First-principles data

## amorphous InGaZnO4, O atom (bonded to 1 In, 1 Ga and 1 Zn; 3.79 Å from the defect) at an O vacancy (charge 0; the missing O was bonded to 2 In and 1 Ga; nearest metals Ga at 1.7 Å, In at 1.9 Å, In at 2.7 Å, In at 3.5 Å and In at 3.6 Å)
r²SCAN results
remark: such values missed their lab check; a learned potential made the glass
C_Q (e²qQ/h) of ¹⁷O: 4.81 MHz
ηQ: 0.48